[HSE06 on r²SCAN geometries] In-Zn-O in the amorphous phase (In:Zn at. ratio 1:2), O atom (bonded to 1 In and 3 Zn; 3.18 Å from the defect) (the lower in coupling of 2 such) at an O vacancy holding one H (charge -1; as H on metal; the missing O was bonded to 3 In and 2 Zn; nearest metals In at 1.8 Å, Zn at 2.1 Å, In at 2.3 Å, In at 2.8 Å and Zn at 2.9 Å) (remark: such values missed their lab check; a learned potential made the glass; it may ionize in a larger cell; metals trap two of the electrons, and in HSE06 such forms are almost never as stable as charge +1): ¹⁷O NMR quadrupolar coupling parameter C_Q = -2.04 MHz